First-principles data

Within r2SCAN, Fe2SbTe [P-6m2] (remark: doubtful: it includes the strain energy of another functional's geometry) is found to have an energy of formation of 0.19 eV per atom.
Ti4Al2BiSb [Pmmm] (1 + 1 superlattice) was studied in LDA, where its energy of formation equals -0.22 eV per atom.
C4HfMoZr2 [Cm] was studied in MACE-MPA-0 (machine-learned potential), where its energy of formation equals -0.24 eV per atom.
SnGe3Te4 [Cm] was studied in r2SCAN, where its energy of formation equals -0.08 eV per atom.
AgTaO3 [R-3c] was studied in LAK (remark: doubtful: it includes the strain energy of another functional's geometry), where its energy of formation equals -2.39 eV per atom.
Ag5CuSn2 [Pmm2] was studied in PBE, where its energy of formation equals 0.01 eV per atom.
Within PBE, AsCoNiP [P3m1] (m/n superlattice, m = 1, n = 1) is found to have an energy of formation of -0.34 eV per atom.
AlAs4Ga2Sc [Pm] (m/n superlattice, m = 1, n = 1) was studied in PET-OMAD-S+D3(BJ) (machine-learned potential), where its energy of formation equals -0.35 eV per atom.